formula & space group & case & method & remark & electron work function [eV] \\
\hline
IrZn8 & I4/mmm & (100) face, 8.1 Å film & PBEsol & - & 3.99 \\
Pd2Te2SeS & P3m1 & 2D sheet, 1 layer & HISS & doubtful & 6.41 \\
La2Ir & P-3m1 & (10-10) face, 3.6 Å film & r²SCAN & - & 2.95 \\
CoNiCu3 & R3m & (11-20) face, 3.7 Å film & HSE06 & doubtful & 4.27 \\
Sc2SiSe & Cmcm & (001) surface, 3.7 Å film & LDA & - & 3.52 \\
ScMn4P2 & P42/mnm & (100) surface, 13.5 Å film & r²SCAN-L & doubtful & 4.75 \\
Zr2NiZn3 & P63/mmc & (10-10) face, 8.8 Å film & r²SCAN & - & 3.61 \\
Au2Zn2In & P4/mbm & (100) face, 3.9 Å film & PBEsol & - & 4.39 \\
La2Pd6Zn & P-3m1 & (10-11) face, 7.6 Å film & r²SCAN & - & 2.82 \\
CaNiGe & P4/nmm & (100) face, 8.3 Å film & r²SCAN & - & 3.27 \\
Be2H3BO5 & P1 & 2D sheet, 2 layers & r²SCAN+D3(BJ) & doubtful & 2.21 \\
Mg3Au2Zn2 & Cmmm & (110) surface, 11.9 Å film & PBEsol & - & 4.37 \\
Zr4N3 & I4/mmm & (100) face, 4.5 Å film & HSE06 & doubtful & 2.43 \\
D019 Co3Pt & - & (0001) face, 6.1 Å film & HSEsol & - & 4.85 \\
Ca2Bi3 & C2/m & (110) face, 12.0 Å film & LDA & - & 4.15 \\
Ti5In & - & thin (010)-oriented layer, about 12 Å thick, with Zr for the outermost Ti & r²SCAN & - & 4.17 \\
Fe4CoAl2 & R-3m & (0001) surface, 5.8 Å film & vdW-DF2 & - & 4.73 \\
FeRh2Al3 & P4/mmm & (101) face, 8.3 Å film & WC & - & 4.01 \\
Zr2Sn & I4/mmm & (101) face, 13.8 Å film & HSE06 & - & 3.06 \\
SrLaPt2P2 & P-3m1 & (11-20) surface, 4.1 Å film & PBEsol & - & 3.62 \\
SrCa2Zn2Ga2 & R-3m & (11-20) face, 11.2 Å film & r²SCAN & - & 3.37 \\
CoPd2 & C2/m & (001) face, 11.9 Å film & PBEsol & - & 4.89 \\
Ti6BP2 & P-62m & (10-10) face, 16.9 Å film & PBEsol & - & 3.89 \\
ZrPt2Se4Te2 & Cm & 2D sheet, 2 layers & rVV10 & doubtful & 5.04 \\